Computed values

1. monoclinic VMoNbS6 (Cm): r2SCAN+D3(BJ) density of states N(E) averaged over approximately E_F ± 0.2 eV 0.353 states/eV per atom
2. Sc5SiSe4S (C2/m), -1% biaxial strain in the (001) plane: PET-OMAD-S (machine-learned potential) strain energy 2.177 meV/atom, mean in-plane stress (negative in compression) -1.686 GPa
3. cubic Rh21B6Sn2 (Fm-3m): DFT-PBEsol formation energy per atom -0.3 eV/atom
4. orthorhombic HgMg2ZnTe4 (Pmm2): DFT-PBEsol θ_D from elastic constants 171.9 K
5. rhombohedral Cs3Rb2CuBiSb (R3m), P = 4 GPa: DFT-PBEsol calculated direct gap E_g,dir 1.202 eV
6. monoclinic HfGeSi2O8 (Pm): DFT-HSE06 calculated energy gap 3.7 eV
7. tetragonal Ta5W4Mo (P4/mmm), under uniaxial strain of -3% in the [110] direction: PET-MAD-S 1.6 (machine-learned potential) strain energy 8.659 meV/atom, uniaxial tensile stress (negative in compression) -5.424 GPa
8. rhombohedral GdInS2 (R-3m): DFT-r2SCAN formation energy per atom -1.6 eV/atom
9. WNi4Al (F-43m), on the lattice of WMn4Al: MACE-MPA-0 (machine-learned potential) longitudinal wave velocity of the polycrystalline aggregate 5.262 km/s, transverse acoustic velocity v_T in polycrystalline form 2.627 km/s, θ_D from elastic constants 380.5 K
10. tetragonal VCo3 (I4/mmm): DFT-PBEsol (remark: without LO-TO splitting) highest phonon wavenumber at q = 0 (without LO–TO splitting) 264 cm^-1
11. orthorhombic CsYHgSe3 (Cmcm), under uniaxial strain of +0.75% in the [010] direction: TASK (remark: doubtful) m_h* (harmonic average over directions) 0.593 m_e
12. SrZnBiF (P4/nmm), +1% biaxial strain in the (001) plane: DFT-PBEsol volume 22 Å³ per atom
13. monoclinic As2Sb2Se3Te3 (P2/m): r2SCAN+D3(BJ) mass per unit volume 5.940 g/cc, average nearest-neighbor distance 2.728 Å, lattice parameter a 6.980 Å, cell parameter along the b axis 4.040 Å, cell length c 10.19 Å, β (conventional cell) 99.80 deg
14. CaAuCd3 (I4mm): PET-OMat-S (machine-learned potential) lowest zone-center optical phonon frequency (negative if imaginary) 52.18 cm^-1
15. orthorhombic Cs2AuAs (Cmcm): DFT-HSE06 calculated energy gap 1.5 eV
16. hexagonal MnFe6Ge6 (P6/mmm), under uniaxial strain of -2% in the [11-20] direction: DFT-PBEsol density of states N(E) averaged over approximately E_F ± 0.4 eV 0.862 states/eV per atom, spin polarization ratio near the Fermi energy -49.18 %, highest spin moment of any atom 3.560 Bohr magnetons, strain energy 3.751 meV/atom, uniaxial tensile stress (negative in compression) -4.857 GPa
17. Pb2NiO3F (P4/nmm): DFT-HSE06 calculated energy gap 0.0 eV
18. monoclinic InAl4BN6 (Cm): PET-MAD-S 1.6 (machine-learned potential) volume 10 Å³ per atom
19. Ti4GaSn (P-6m2), +0.5% biaxial strain in the (0001) plane: DFT-r2SCAN out-of-plane strain normal to (0001) -0.225 %
20. NiCuAl2 (Imm2), +1% biaxial strain in the (001) plane: EAM (force field) (remark: doubtful: it relaxed to a cell whose proportions differ from the given one's by over 8%) volume 14 Å³ per atom
21. tetragonal Mg2Sc2Au (I4/mmm): M11-L density of states N(E) averaged over approximately E_F ± 0.2 eV 0.781 states/eV per atom
22. rhombohedral MnGe3Te4 (R-3m): DFT-r2SCAN formation energy per atom -0.1 eV/atom
23. trigonal Ga5Al3Se5S3 (P3m1): GLLB-SC calculated direct gap E_g,dir 2.401 eV
24. rhombohedral MnIr2Al4 (R-3m): DFT-PBEsol transverse acoustic velocity v_T in polycrystalline form 2.977 km/s, θ_D from elastic constants 404.4 K
25. tetragonal FeCo2PtN (P4/mmm), biaxially strained by -1% in the (001) plane: r2SCAN-L density of states N(E) averaged over approximately E_F ± 0.2 eV 0.607 states/eV per atom, spin polarization ratio near the Fermi energy -58.24 %, highest spin moment of any atom 2.736 Bohr magnetons
26. orthorhombic SrAuIn (Pnma): DFT-PBEsol bulk modulus 57 GPa
27. hexagonal Nb5Al3C (P6_3/mcm): DFT-PBEsol formation energy per atom -0.4 eV/atom
28. orthorhombic Sc3HfCo4 (Pmmm), biaxially strained by +0.75% in the (001) plane: BEEF-vdW density of states N(E) averaged over approximately E_F ± 0.2 eV 0.425 states/eV per atom, spin polarization ratio near the Fermi energy 47.15 %, highest spin moment of any atom 0.635 Bohr magnetons
29. tetragonal Pd3Al (I4/mmm): PET-OMAD-S (machine-learned potential) lowest zone-center optical phonon frequency (negative if imaginary) 130.6 cm^-1
30. hexagonal Zr4NiGaN2 (P-6m2), biaxially strained by -1.5% in the (0001) plane: SOGGA density of states N(E) averaged over approximately E_F ± 0.2 eV 0.637 states/eV per atom, strain energy 6.623 meV/atom, mean in-plane stress (negative in compression) -4.672 GPa
31. HoPo (I4/mmm), +1% biaxial strain in the (001) plane: HSE03 (remark: doubtful: the cells may be in different spin or electronic states, so their differences needn't come from the stated change) density of states N(E) averaged over approximately E_F ± 0.4 eV 1.044 states/eV per atom, highest spin moment of any atom 3.101 Bohr magnetons
32. hcp hafnium metal (P6_3/mmc): optB88-vdW (remark: doubtful) average Fermi velocity 3.617 10⁵ m/s